Calculated properties

4H-SiC (P63mc), F on C's site next to Ga on Si's site, in its lowest form at each charge
functional: r²SCAN
remark: not checked against measurements
relaxation volume (charge 0): 8.5 Å³
slope of the formation energy with tensile biaxial strain in the (001) plane (charge 0): -72 meV/%
slope of the formation energy with tensile strain under uniaxial stress along [100] (charge 0, minimum over orientations): -68 meV/%
slope of the formation energy with tensile strain under uniaxial stress along [100] (charge 0, maximum over orientations): 51 meV/%

Zr (P6_3/mmc, no. 194), vacancy-assisted Pd migration, Zr-site substitutional–vacancy pair, vacancy also on the Zr site
functional: r²SCAN
remark: this method missed its lab check on differences between solutes
activation energy of diffusion with equilibrium vacancies: 3.01 eV
activation energy of diffusion at a fixed vacancy concentration: 0.72 eV

amorphous ZrO2 on amorphous Al2O3, O atom (bonded to 2 Al at 1.80 to 1.83 Å and 1 Zr at 2.17 Å; 4.7 Å from the defect's centre; 0.1 Å into the amorphous ZrO2 from the interface) at an O vacancy (charge +2; 0.9 Å into the amorphous Al2O3 from the interface) in a stack
functional: PBEsol ΔSCF on HSE06 geometries
remark: atoms' shifts narrowly missed their lab check; one small model of the interface; includes a wider rearrangement of the stack; atoms move off their sites
core-level O 1s binding-energy shift (relative to the same atom without the defect): 1.06 eV
initial-state part of the O 1s shift (relative to the same atom without the defect): 0.94 eV
final-state (screening) part of the O 1s shift (relative to the same atom without the defect): 0.12 eV

AlH2Cl* → AlHCl* + H* on η2-CuAl(001) (Al/Cu-terminated, axis convention b < c < a)
functional: RPBE//rev-vdW-DF2
activation barrier from the adsorbed reactant: 0.76 eV
energy of the transition state relative to the gas-phase reactant: -0.87 eV

amorphous In-Ga-Zn oxide (In:Ga:Zn = 10:1:1), In atom (neighbours O at 2.08, 2.15, 2.22, 2.24 and 2.62 Å; nearest metal In at 3.13 Å; 3.65 Å from the defect) with the most spin in its sphere at an O vacancy (charge +1; the missing O was bonded to 3 In; nearest metals In at 2.2 Å, In at 2.3 Å, In at 2.8 Å, Zn at 3.6 Å and In at 3.7 Å)
functional: r²SCAN
remark: a learned potential made the glass; it may ionize in a larger cell; this form is never the stable one in HSE06
net s spin on the atom (in its PAW sphere): 0.092 electrons
net p spin on the atom (in its PAW sphere): 0.051 electrons
net d spin on the atom (in its PAW sphere): 0.004 electrons

ruthenium(0001) carrying a quarter monolayer of oxygen in hcp hollows, (2×2), band of the antisymmetric C-H stretch of CH3 bonded to Ru (2 modes per cell) at the reacting site after the step InMe3 → InMe2* + Me*, lateral cell size 1.0 nm²
functional: rev-vdW-DF2
remark: such values missed their lab check in r2SCAN+rVV10; the product may have lower forms
harmonic wavenumber (intensity-weighted mean): 2971 cm-1

clean (100) surface of NiO, etch step *OH + *OH → *O + H2O(g) (H2O forming from OH and a neighbouring OH; once the site has reacted with 2 HF), lateral cell area of 1.38 nm²
functional: HSE06-D3(BJ)//r2SCAN+rVV10
remark: not checked against measurements; no Hubbard U; the initial surface may have a lower form; the reference surface relaxed to a lower form
reaction energy (to the separated products): 1.21 eV

substitutional Sc atom in the top layer of Pd(100)
functional: r2SCAN+rVV10 on rescaled rev-vdW-DF2 geometries
remark: the same calculation in rev-vdW-DF2 missed its lab check on pure metals
substitution energy (Sc taken from solid Sc, Pd returned to solid Pd): -3.56 eV
segregation energy (from the like site 3.9 Å deep, negative if this site is favored): 0.32 eV

rutile SnO2 (P42/mnm), Al on Sn's site next to In on Sn's site, charge -1, spin 1/2, about Cs symmetry, nucleus: In with 6 O at 2.11 to 2.31 Å, part of the defect, 2.31 Å from the atom with the most spin
functional: HSE06
quadrupole coupling eQVzz/h of ¹¹⁵In: 168 MHz
field-gradient asymmetry η: 0.29
net spin on the atom (in its Voronoi cell): -0.004 electrons
net s spin on the atom (in its PAW sphere): -0.002 electrons
net p spin on the atom (in its PAW sphere): -0.004 electrons
net d spin on the atom (in its PAW sphere): -0.001 electrons

Cl/α-quartz SiO2(0001) (single adatom, bare siloxane-terminated surface)
functional: transition-state theory on PBEsol
remark: the same calculation in r2SCAN+rVV10 missed its lab check on barriers; the prefactor is assumed, and may be tenfold off
rate per path of hopping in the second easiest direction (25 °C): 6e+10 s⁻¹
rate per path of hopping in the second easiest direction (100 °C): 1.9e+11 s⁻¹

amorphous Ga-Zn mixed oxide with a molar Ga-to-Zn ratio of 1:2, O atom (neighbours Ga at 1.81 Å (which has 3 O), Ga at 1.85 Å (4 O), Zn at 1.92 Å (3 O); 2.54 Å from the defect) at an O vacancy (charge 0; the missing O was bonded to 3 Ga and 1 Zn; nearest metals Ga at 1.6 Å, Ga at 1.7 Å, Ga at 2.1 Å, Zn at 2.4 Å and Ga at 3.1 Å)
functional: r²SCAN
remark: not checked against measurements; a learned potential made the glass; with the core hole its sign may differ
initial-state O 1s binding-energy shift (relative to its element's mean in the defect-free film): 0.79 eV
initial-state O 1s binding-energy shift (relative to the same atom without the defect): 0.49 eV

hydroxylated monoclinic HfO2(-111), with 2.3 terminal OH and 2.3 bridging OH per nm², surface Hf atom (bonded to 6 O, and to N of the adsorbate; 1.8 Å below the adsorbate-free surface's top heavy atom; one of 2 alike) beside the adsorbed product of the step O-Zr(NMe2)3* + H2O → O-Zr(NMe2)2(OH)* + HNMe2 (earlier: Zr(NMe2)4 binds at O-H and loses NMe2 as HNMe2), coverage 0.76 per nm²
functional: r2SCAN on r2SCAN+rVV10 geometries
remark: the product may have lower forms
Bader charge of Hf (ground state): 2.64 e
Bader charge of Hf (with the core hole, counting its charge): 2.76 e
range of the initial-state Hf 4f7/2 shifts over the like atoms (highest less lowest): 0.06 eV

bare Si(100), with buckled dimers (p(2×2)), gain peak (mostly the C-C stretch of CH3 bonded to C) in the infrared difference spectrum (after less before, reacting groups only, field normal to the surface, 20 cm-1 line width) of the step Hf(NEtMe)4 → Hf(NEtMe)3* + NEtMe*, 1.2 nm² cell
functional: r2SCAN+rVV10
remark: the product may have lower forms
harmonic wavenumber: 1070 cm-1

a-Al2O3 on a-In3GaZn2O8, O atom (bonded to 1 Zn at 1.98 Å and 3 In at 2.14 to 2.36 Å; 4.6 Å from the defect's centre; 2.5 Å into the amorphous In3GaZn2O8 from the interface) at an O vacancy (charge +2; 5.2 Å into the amorphous In3GaZn2O8 from the interface) in a stack
functional: r2SCAN ΔSCF on HSE06 geometries
remark: atoms' shifts narrowly missed their lab check; one small model of the interface; includes a wider rearrangement of the stack
core-level O 1s binding-energy shift (relative to the mean line inside the amorphous In3GaZn2O8 without the defect): 0.37 eV

gas-phase ligand-exchange reaction SiH2ClCH3 + Al(CH3)3 → SiH2(CH3)2 + Al(CH3)2Cl
functional: transition-state theory with Eckart tunneling on PBE0-D3(BJ)//ωB97X-D3(BJ)
remark: not checked against measurements
log10 of the rate constant in cm³ molecule⁻¹ s⁻¹ (100 °C, high-pressure limit): -25.2
log10 of the rate constant in cm³ molecule⁻¹ s⁻¹ (200 °C, high-pressure limit): -23.1
log10 of the rate constant in cm³ molecule⁻¹ s⁻¹ (300 °C, high-pressure limit): -21.6
log10 of the rate constant in cm³ molecule⁻¹ s⁻¹ (400 °C, high-pressure limit): -20.6

substitutional H atom in the top layer of Ti(0001), H sitting off-center within the vacancy, E_f of the vacancy included
functional: BEEF-vdW on rescaled rev-vdW-DF2 geometries
remark: the same calculation in rev-vdW-DF2 missed its lab check on pure metals; magnetic, but relaxed without spin; metastable, as the impurity lies lower away from the site
substitution energy (H taken from gaseous ½ H2, Ti returned to solid Ti): 0.16 eV
segregation energy (from the like site 4.5 Å deep, negative if this site is favored): -1.40 eV

complex of one oxygen vacancy and 2 hydrogen atoms near the interface of orthorhombic-phase Hf0.5Zr0.5O2(100) on amorphous SiO2, orthorhombic Hf0.5Zr0.5O2 side, distance to interface 1 = 5.9 Å
functional: r²SCAN
remark: one site in one model; not checked against measurements
binding energy (positive if bound) relative to 2 free H atoms (charge +2 before and after): 5.01 eV
binding energy (positive if bound) relative to 2 free H atoms (charge +1 before and after): 4.05 eV
binding energy (positive if bound) relative to 2 free H atoms (charge 0 before and after): 5.97 eV
binding energy (positive if bound) relative to 2 free H atoms (charge -1 before and after): 6.10 eV
binding energy (positive if bound) relative to 2 free H atoms (Fermi level at mid-gap of orthorhombic Hf0.5Zr0.5O2): 5.01 eV
binding energy (positive if bound) relative to 2 free H atoms (Fermi level at the CBM of orthorhombic Hf0.5Zr0.5O2): 5.99 eV

HfSiO4 (I41/amd), Si on Hf's site next to Si on Hf's site, charge +2, spin 1, about C1 symmetry
functional: r2SCAN on HSE06 geometries
net spin on all the Hf atoms: -0.02 electrons
net spin on all the O atoms: 2.04 electrons
net spin on all the Si atoms: -0.02 electrons

SiH2SiH2* dissociation to 2 SiH2* on the Si termination of Mo3Si(110), precovered with 4.4 Cl per nm², simulation cell of 1.35 nm² in the surface plane
functional: rev-vdW-DF2
remark: this method missed its lab check on clean surfaces' barriers; the barrier may be too high, as the path starts above the reactants' lowest state; no saddle was found on the path
energy of the proposed path's top above the adsorbed reactant: 0.57 eV
energy of the proposed path's top above the separately adsorbed products: 0.98 eV
energy of the proposed path's top less that on the clean surface, both relative to the gas: -0.31 eV

O vacancy with added F near the SiO2/GaN(1-100) interface, within non-crystalline SiO2, 0.7 Å from interface no. 1
functional: HSE06
remark: one site in one model
net spin moment (charge state 0): 1 μB
length of the F atom's shortest bond, to Si (charge state 0): 1.647 Å
intrinsic atomic orbital (IAO) charge of the F atom (charge state 0): -0.45 e
largest Hirshfeld spin of one atom, on Ga (charge state 0): 0.28 μB

Cu (Fm-3m, no. 225), Ni randomly substituted for Cu, 5.8 for every 100 atomic sites of the perfect crystal
functional: r2SCAN on PBEsol geometries
density of states at the Fermi level: 0.31 states/(eV atom)

interstitial B at the coincidence interface of Si-terminated CoSi2(111) with bcc Ta(110), 1 solute per 1.22 nm², 5:8 surface unit cell match, twist angle 24.7°, Ta strain 0.5% and -1.5%
functional: RPBE
remark: not checked against measurements; an idealized interface, with no sites tried inside the Ta; it's nearly two separate defects in one place
segregation energy from its most stable form, which pushes one Co off its site into an interstice, in bulk CoSi2 (negative if bound) (most stable site): -0.93 eV

self-trapped holes (a peroxide at charge +2) in amorphous Ga-Zn oxide (Ga:Zn = 5:1), location: within a few Å of O (VBM site), original bonds: Ga 1.82 Å, Ga 1.86 Å, Ga 1.92 Å, Fermi level: CBM, reference: defect-free film
functional: r²SCAN
remark: a learned potential made the glass; not checked against measurements, and a related check on crystals missed; one site in one model; the holes would rather be in the valence band
formation energy (charge +2): 4.78 eV

gas-phase abstraction Cu(iPr-amd) + O → Cu(CH3CH(CH3)NC(CH3)NC(CH3)CH3) + OH, iPr-amd: N,N'-diisopropylacetamidinate
functional: ωB97X-D3(BJ)
reaction entropy at 298 K and 1 bar: 25.0 J/(mol K)
zero-point contribution to the reaction enthalpy: -11.5 kJ/mol